Calculated properties

ordered ZnGeP1.5Sb0.5 in C2; MS1; harmonic mean of the directional hole effective masses 0.189 mₑ
ordered Mg0.5Hg0.5S in R-3m; GLLB-SC; harmonic mean of the directional hole effective masses 1.156 mₑ
ordered Hg0.25Mg0.75Te0.25Se0.75 in R3m; LAK (remark: doubtful); harmonic mean of the directional hole effective masses 0.410 mₑ
ordered Mg0.25Hg0.5Zn0.25S in R3m; r2SCAN meta-GGA; harmonic mean of the directional hole effective masses 0.314 mₑ
CdCu2SiS2Te2 in C2; GGA-PBEsol; harmonic mean of the directional hole effective masses 0.217 mₑ; Voigt–Reuss–Hill shear modulus 26.09 GPa; Young's modulus (Voigt–Reuss–Hill average) 69.46 GPa; highest zone-center phonon frequency of the computed cell 459.0 cm^-1; VRH Poisson's ratio 0.331; longitudinal wave velocity of the polycrystalline aggregate 4.379 km/s
CaSnN2 in I-42d; GGA-PBEsol; harmonic mean of the directional hole effective masses 0.679 mₑ
ordered AlP0.4As0.4Sb0.2 in I-4m2; GGA-PBEsol (remark: doubtful); harmonic mean of the directional hole effective masses 0.397 mₑ
wolframite-type magnesium molybdate; GGA-PBEsol (remark: doubtful); harmonic mean of the directional hole effective masses 2.920 mₑ
Pb2CoZnO2Se2 in P3m1; r2SCAN meta-GGA (remark: not the ground state); harmonic mean of the directional hole effective masses 0.485 mₑ; highest spin moment of any atom 2.355 μB
Al2PSbO8 in Cmmm; DFT-LDA; harmonic mean of the directional hole effective masses 1.381 mₑ; Voigt–Reuss–Hill shear modulus 156.0 GPa; Young's modulus (Voigt–Reuss–Hill average) 386.8 GPa; VRH Poisson's ratio 0.240; longitudinal wave velocity of the polycrystalline aggregate 9.353 km/s
LiCsGeF6 in P312; r2SCAN meta-GGA (remark: doubtful); harmonic mean of the directional hole effective masses 3.500 mₑ
HgTlAs3O6 in R3; GGA-PBEsol; harmonic mean of the directional hole effective masses 1.247 mₑ; Voigt–Reuss–Hill shear modulus 10.59 GPa; Young's modulus (Voigt–Reuss–Hill average) 28.11 GPa; elastic stiffness c11 38.64 GPa; elastic stiffness c12 21.70 GPa
PbHgLi2O4 in I-42m; r2SCAN meta-GGA (remark: doubtful: it relaxed to a cell whose proportions differ from the given one's by over 8%); harmonic mean of the directional hole effective masses 3.953 mₑ
InSiS3 in P-31m; HSE06+D3(BJ); harmonic mean of the directional hole effective masses 1.230 mₑ; Voigt–Reuss–Hill shear modulus 23.68 GPa; Young's modulus (Voigt–Reuss–Hill average) 59.74 GPa; elastic stiffness c11 137.2 GPa; elastic stiffness c12 40.83 GPa; elastic stiffness c13 11.02 GPa
HfGeO4 in Pmmm; DFT-LDA; harmonic mean of the directional hole effective masses 2.003 mₑ
YK2RbI6 in R-3; r2SCAN meta-GGA; harmonic mean of the directional hole effective masses 1.026 mₑ; highest zone-center phonon frequency of the computed cell 156.3 cm^-1; ΔH_mix relative to Rb3YI6 (R-3) and K3YI6 (R-3) 4.020 meV per atom
MgPb2SSe2 in P3m1; WC; harmonic mean of the directional hole effective masses 0.203 mₑ
AlHg2KS4 in I222; r2SCAN+D3(BJ)+SOC; harmonic mean of the directional hole effective masses 1.556 mₑ
LaAcCs2Se2S2 in P2/m; TM; harmonic mean of the directional hole effective masses 0.663 mₑ; ΔH_mix relative to Cs2AcLaS4 (P2/m) and Cs2AcLaSe4 (P2/m) 13.01 meV per atom
Mg3BN3 (magnesium boron nitride) in P4/mmm; r2SCAN meta-GGA (remark: doubtful); harmonic mean of the directional hole effective masses 1.045 mₑ
Cs2SrCaCl6 in Fm-3m; BEEF-vdW (remark: doubtful); harmonic mean of the directional hole effective masses 2.269 mₑ
Al2TeSe4 in I4/m; r2SCAN meta-GGA; harmonic mean of the directional hole effective masses 0.958 mₑ; highest zone-center phonon frequency of the computed cell 417.5 cm^-1; ΔH_mix relative to Al2Se5 (I4/m) and Al2Te5 (I4/m) -113.5 meV per atom
MgGeS2 in P63mc; SCAN+rVV10; harmonic mean of the directional hole effective masses 0.872 mₑ
Zr2HfS6 in C2/m; DFT-LDA; harmonic mean of the directional hole effective masses 0.739 mₑ
Na2CdSnSe4 in I-4; DFT-LDA; harmonic mean of the directional hole effective masses 0.447 mₑ
ordered CdS0.6Se0.2Te0.2 in R3m; r2SCAN meta-GGA (remark: doubtful: the gap is so narrow that the bands may be inverted); harmonic mean of the directional hole effective masses 0.275 mₑ
LuTeCl in P4/nmm; rMS-RPBEl; harmonic mean of the directional hole effective masses 0.321 mₑ
In3Ga3SeS2Te3 in P1; r2SCAN+D3(BJ); harmonic mean of the directional hole effective masses 0.296 mₑ; highest zone-center phonon frequency of the computed cell 303.1 cm^-1; ΔH_mix relative to InGaSeTe (Cm) and InGaSTe (Cm) -0.152 meV per atom
GaIn5P6 in P-4m2; GGA-PBEsol; harmonic mean of the directional hole effective masses 0.130 mₑ; Voigt–Reuss–Hill shear modulus 34.51 GPa; Young's modulus (Voigt–Reuss–Hill average) 88.79 GPa; elastic stiffness c11 122.2 GPa; elastic stiffness c12 30.84 GPa
Zn7S2Te5 in R3m; r2SCAN meta-GGA; harmonic mean of the directional hole effective masses 0.294 mₑ
Sc2OS2 in Cmc21; r2SCAN+D3(BJ); harmonic mean of the directional hole effective masses 0.999 mₑ
ordered Ga0.8Al0.2P in I-4; GGA-PBEsol; harmonic mean of the directional hole effective masses 0.236 mₑ; Voigt–Reuss–Hill shear modulus 51.34 GPa; Young's modulus (Voigt–Reuss–Hill average) 128.3 GPa; elastic stiffness c11 143.7 GPa; elastic stiffness c12 50.86 GPa